Simulation summary

1. V₁₀Ge₅C₆ [No. 187]: r2SCAN meta-GGA calculated energy gap 0.00 eV
2. Sc₂CO [No. 227]: r2SCAN meta-GGA calculated energy gap 0.06 eV